DFT results

reaction IrO2H(g) + e⁻ → IrO2⁻(g) + H(g); PBE0-D3(BJ)//ωB97X-D3(BJ) (remark: not checked against measurements); thermodynamic energy threshold E_thr at 0 K -0.04 eV